Crystal  Symmetry  Case  Theory  Remark  Result
monoclinic calcium tellurate  P2/c, #13  -  r²SCAN  -  ρ_calc 4.88 g/cm³; cohesive energy Ec 4.55 eV/atom
CsLa3Sb2Te2  P63/mmc  (0001) surface, another cut  r²SCAN+rVV10  may be polar  surface formation energy 0.8 J/m²